Calculated properties

## P4/nmm BaHfN2(001) on R-3m RbLaSe2(10-14)
r2SCAN+rVV10 with HSE06 band edges results
valence band offset ΔEv (positive if lower in RbLaSe2): 1.13 eV
conduction band offset ΔEc (positive if lower in RbLaSe2): 0.404 eV

## rock-salt MgO(100) contacted by L10 NbIr(101)
r2SCAN+rVV10 with HSE06 band edges results
remark: this method failed a lab check: a barrier's change between two metals on one substrate
electron barrier height: 2.66 eV
hole barrier height: 4.03 eV